Simulation summary

21R-SiC (+0.75% uniaxial strain along [1-100]) was studied in Tersoff (force field), where its strain energy equals 0.882 meV/atom and its longitudinal stress in uniaxial tension (+) or compression (−) equals 3.729 GPa.
LaYNb2O8 in C2 (-1.5% uniaxial strain along [010], other dimensions held) was studied in MACE-MPA-0 (machine-learned potential), where its strain energy equals 1.718 meV/atom and its longitudinal stress in uniaxial tension (+) or compression (−) equals -2.760 GPa.
Within DFT-LDA, trigonal WMoS₃Te in P3m1, No. 156 (-3% biaxial strain in the (0001) plane) is found to have a strain energy of 31.13 meV/atom and an avg. in-plane stress (+ = tension) of -9.187 GPa.
rhombohedral barium tungsten oxide (Ba₃WO₆) in R-3, No. 148 (+0.8% biaxial strain in the (0001) plane) was studied in DFT (PBEsol), where its strain energy equals 0.651 meV/atom and its avg. in-plane stress (+ = tension) equals 0.872 GPa.
W2ReO9 in Cmmm (-0.75% uniaxial strain along [100]) was studied in DFT-LDA, where its strain energy equals 0.524 meV/atom and its longitudinal stress in uniaxial tension (+) or compression (−) equals -1.652 GPa.
trigonal TaGeSi in P3₂12, No. 153 (+1% biaxial strain in the (11-20) plane) was studied in MACE-MPA-0 (machine-learned potential), where its strain energy equals 4.304 meV/atom and its avg. in-plane stress (+ = tension) equals 4.414 GPa.
Within DFT (PBEsol), Mg2SnSiN4 in I-4 (+2% biaxial strain in the (001) plane) is found to have a strain energy of 3.932 meV/atom and an avg. in-plane stress (+ = tension) of 2.608 GPa.
Sc2InN3 in C2/m (+3% shear strain between [010] and [100]) was studied in DFT (PBEsol), where its strain energy equals 4.677 meV/atom and its shear stress σ_s equals 4.275 GPa.